First-principles data

Crystal	Space group	Theory	Result
Y3Pd2AgIn3	P-62m, no. 189	r2SCAN	shortest Ag–In distance 2.82 Å; shortest Pd–In distance 2.89 Å; shortest Y–Pd distance 3.03 Å
La6SnAs2Te3	C2/m, no. 12	r²SCAN+rVV10	Sn 5p-band center vs. E_F (occupied states) -1.28 eV; electron occupation of the 4s subshell per arsenic atom 1.5; As 4s-band center vs. E_F (occupied states) -10.54 eV; electron occupation of the 4p subshell per arsenic atom 3.8; As 4p-band center vs. E_F (occupied states) -2.55 eV; electron occupation of the 5s subshell per tellurium atom 1.6
Rb2CaH4	I4/mmm, no. 139	r2SCAN	dE_g/dP 3.5 meV/GPa; calculated ∂E_g/∂(ln V) -0.07 eV; calculated dE_g^dir/d ln V 0.08 eV; inverse volume compressibility 18.9 GPa
K3Na2InBr6	C2/m, no. 12	r²SCAN+rVV10	cell volume per atom 32.0 A^3/atom
Rb2CeSnSe4	P2/m, no. 10	r²SCAN + spin-orbit coupling	SOC-induced valence-band spin splitting 0.00 meV; valence-band spin-splitting coefficient α 0.00 eV Å; spin splitting of the conduction band 0.00 meV; spin-splitting parameter α of the conduction band 0.00 eV Å
CsRbSnSe2S	C2/m, no. 12	r²SCAN+rVV10	formation energy -1.11 eV atom⁻¹
Sr3Au4Zn2	C2/m	r2SCAN	real part of the dielectric function at 633 nm -5.8; imaginary permittivity ε″ at 633 nm 12
Ir2CuZn	C2/m, no. 12	r2SCAN	cell volume per atom 13.5 A^3/atom
La6Ir3Sn	P21/m, no. 11	r2SCAN	DOS(E_F) 0.69 per eV per atom
YGe3	Cmcm, no. 63	r2SCAN	electron occupation of the 4d subshell per yttrium atom 2.2; Y 4d-band center vs. E_F (occupied states) -2.65 eV; electron occupation of the 4s subshell per germanium atom 1.4; Ge 4s-band center vs. E_F (occupied states) -8.34 eV; electron occupation of the 4p subshell per germanium atom 2.7; Ge 4p-band center vs. E_F (occupied states) -3.03 eV
MgFeSnO4	Imma, no. 74	r²SCAN+U	D_calc 5.26 g/cm^3
YHfAs2	R-3m, no. 166	r2SCAN	plasma energy 4.90 eV; r.m.s. Fermi speed 7.25 ×10⁵ m/s; figure of merit ρ_0λ 15.6 ×10⁻¹⁶ Ω m²; lowest plasma frequency ω_p 4.77 eV; max. plasma freq. 4.96 eV; ρλ product along the best axis 15.3 ×10⁻¹⁶ Ω m²
CaAl4Se7	Pmn21, no. 31	r²SCAN+rVV10	second-order elastic constant C11 48.6 GPa; second-order elastic constant C12 15.1 GPa; second-order elastic constant C13 8.1 GPa; second-order elastic constant C22 56.7 GPa; second-order elastic constant C23 2.1 GPa; second-order elastic constant C33 51.4 GPa
Hg2AsCl	Pmma, no. 51	r²SCAN+rVV10	formation energy -0.36 eV atom⁻¹
Li6Rh2O7	P-1, no. 2	r2SCAN	formation energy -1.64 eV atom⁻¹
TmNiAl4	Cmcm, no. 63	r2SCAN	interband ε_2 at 0.5 eV 59; interband ε_2 at 0.75 eV 41; interband ε_2 at 1 eV 34; interband ε_2 at 1.25 eV 32; interband ε_2 at 1.5 eV 33; interband ε_2 at 2 eV 25